Calculated properties

Task: estimate the r2SCAN result for Si substituting for Mo at the coincidence interface of tetragonal MoSi2(110) with Ru(0001) (most stable site, one antisite atom per 1.24 nm², matched at 7:19 surface cells, rotated by 4.2°, Ru strained by 1.6% and 1.3%) (remark: an idealized interface, with no sites tried inside the Ru; a lower structure may exist; a lower, rearranged form isn't counted).
Answer: shortest Si-Ru bond length at the antisite atom 2.41 Å, nearest-neighbour Si-Si distance of the antisite atom 2.42 Å, shortest Si-Mo bond length at the antisite atom 2.86 Å, Bader partial charge of the Si antisite defect atom -0.16 e and volume of the Voronoi cell centred on the Si antisite atom 14.0 Å³